Crystal  Symmetry  Theory  Density [g/cm³]  Energy above competing phases [meV/atom]  Cohesive energy [eV/atom]
Ge2SiS6  Ibam  r²SCAN+rVV10  2.67  33  3.97